First-principles data

formula	space group	case	theory	remark	surface energy per unit area [J/m^2]
orthorhombic TiTaW₂	Imm2, orthorhombic	(010)-oriented surface, thickness t = 6.8 Å	PET-OMat-S (machine-learned potential)	-	2.54
hexagonal ScCoGe	P-62m, hexagonal	(10-10)-oriented surface, thickness t = 11.0 Å	MACE-MPA-0 (machine-learned potential)	-	1.80
tetragonal CaMnFeGe₂	I-4m2, tetragonal	(100)-oriented surface, thickness t = 5.8 Å	r2SCAN	doubtful: it includes the strain energy of another functional's geometry	1.35
tetragonal Rb₂CdF₄	I4/mmm, tetragonal	(001)-oriented surface, thickness t = 20.7 Å	PET-MAD-S 1.6 (machine-learned potential)	-	0.26
Pb4SSe2Te	P4/mmm	(110) surface, 12.3 Å film	r2SCAN+rVV10	-	0.24
orthorhombic Cd₂ZnS₂Te	Imm2, orthorhombic	(010)-oriented surface, thickness t = 4.2 Å	PBEsol	-	0.32
MnAl	Pm-3m	(110) surface, 14.4 Å film	r2SCAN	-	1.46
BaTaRhO6	P312	(11-20) surface, 7.9 Å film	r2SCAN	-	0.68
hexagonal ZnMoN₂	P6₃/mmc, hexagonal	(11-20)-oriented surface, thickness t = 4.3 Å	HSE06	doubtful: it includes the strain energy of another functional's geometry	2.58
orthorhombic Cu₃ZnAl₂	Imma, orthorhombic	(001)-oriented surface, thickness t = 6.3 Å	vdW-DF2	doubtful: it includes the strain energy of another functional's geometry	0.37
NbAu2	I4/mmm	(001) surface, 12.1 Å film	r2SCAN+SOC	-	1.21
tetragonal WPt₅Cu₄	P4/mmm, tetragonal	(110)-oriented surface, thickness t = 3.9 Å	HSE06	doubtful: it includes the strain energy of another functional's geometry	2.10
Al2VO5	Cmcm	(001) surface, 14.3 Å film	N12	doubtful: it includes the strain energy of another functional's geometry	0.91
tetragonal Fe₄IrAl₅	P4/mmm, tetragonal	(110)-oriented surface, thickness t = 4.1 Å	MACE-MPA-0 (machine-learned potential)	-	1.67
hexagonal Ti₂Co₃Ge	P6₃/mmc, hexagonal	(10-10)-oriented surface, thickness t = 4.2 Å	LDA	doubtful: it includes the strain energy of another functional's geometry	2.95
tetragonal ErFe₂B₂	I4/mmm, tetragonal	(100)-oriented surface, thickness t = 3.6 Å	TM	doubtful: it includes the strain energy of another functional's geometry	2.40
monoclinic VMo₄	C2/m, monoclinic	(100)-oriented surface, thickness t = 12.6 Å	PBEsol	-	3.22
monoclinic Mg₃Y₄Ru₂	P2/m, monoclinic	(110)-oriented surface, thickness t = 3.4 Å	AM05	doubtful: it includes the strain energy of another functional's geometry	1.28
hexagonal PdTe	-	(11-20)-oriented surface, thickness t = 6.2 Å	PBEsol	-	0.62
LaAu6	C2/c	(100) surface, 7.7 Å film	PBEsol	-	1.10
orthorhombic LaSn	Cmcm, orthorhombic	(001)-oriented surface, thickness t = 13.2 Å	r2SCAN+SOC	doubtful: it includes the strain energy of another functional's geometry	0.80
trigonal K₂AgCoH₆	P-3m1, trigonal	(11-20)-oriented surface, thickness t = 8.4 Å	r2SCAN	-	0.38
rhombohedral Sc₄Rh₂CuZn	R-3m, rhombohedral	(10-10)-oriented surface, thickness t = 6.6 Å	HSE06	doubtful: it includes the strain energy of another functional's geometry	1.57
CaPtH4	Immm	(001) surface, 10.2 Å film	PET-OMat-S+D3(BJ) (machine-learned potential)	-	0.46